Simulation summary

With DFT-r2SCAN, we obtain for Ag in Fm3̄m, cubic (under (111)[1̄1̄2] shear, all other stress components relaxed) (remark: not checked against measurements; in r2SCAN an instability sets in before the peak) a shear strain (engineering) at peak stress of 24.5 %. With DFT-PBEsol, we obtain for ZrO₂ in P2₁/c, monoclinic (baddeleyite type, a < b < c, β = 99°, shear plane (110), shear direction [001̄], all other σ_ij = 0) (remark: not checked against measurements) a shear strain (engineering) at peak stress of 11.2 %. Calculations on NbAl3 in I4/mmm (D022 structure, in shear on (110) along [1-10], other stresses relaxed) with DFT-PBEsol (remark: not checked against measurements; in r2SCAN an instability sets in before the peak) yield a shear strain (engineering) at peak stress of 19 %. With DFT-r2SCAN, we obtain for In in I4/mmm, tetragonal (body-centered tetragonal, relaxed shear in the (011)[100] system) (remark: not checked against measurements; in r2SCAN the structure is unstable, or nearly so, even before it's strained; so low a stress is rough, and there may be a later peak; the functionals may not fail in the same way; earlier instabilities weren't tested; the crystal gives way abruptly) a shear strain (engineering) at peak stress of 7.4 %.